At the r2SCAN meta-GGA level, orthorhombic NiCuCo2Mo4 in Pmm2 (m/n superlattice, m = 1, n = 1) shows a Cu–neighbour distance averaged over the 12 closest atoms of 2.636 Å.

At the DFT (PBEsol) level, monoclinic AuCuNi6 in P2/c (m/n superlattice, m = 2, n = 2) shows a Cu–neighbour distance averaged over the 12 closest atoms of 2.521 Å and an Au–neighbour distance averaged over the 12 closest atoms of 2.555 Å.